First-principles data

## ScHfW4 in F-43m
r2SCAN meta-GGA results
unscreened plasma energy of free electrons: 4.18 eV
lowest plasmon: 20.18 eV
sunlight absorbed by an opaque piece: 39 %
daylight through a 10 nm film: 12 %
mean interband ε2 from 800 to 2500 nm: 44

## AgAl2 in P-3m1
r2SCAN meta-GGA results
unscreened plasma energy of free electrons: 8.12 eV
least unscreened plasma energy over polarisations: 6.76 eV
lowest plasmon: 12.33 eV
plasmonic quality −ε1/ε2 at 633 nm: 1.1
sunlight absorbed by an opaque piece: 21 %
daylight through a 10 nm film: 13 %